At the r2SCAN+rVV10 level, BaSrSi [F4̄3m] shows a volumetric mass density of 3.54 g/cm^3, an energy above the convex hull of competing phases of 69 meV/atom and an atomisation energy per atom of 3.42 eV/atom.
At the r²SCAN level, NiRu₂Te₆ [P3̄] shows a volumetric mass density of 8.43 g/cm^3, an energy above the convex hull of competing phases of 44 meV/atom, an atomisation energy per atom of 3.73 eV/atom and a density of states at the Fermi level of 0.13 per eV per atom.